Calculated properties

DFT-r2SCAN run on Ir4Co8NiPt (space group C2) finished: volume = 12 A^3/atom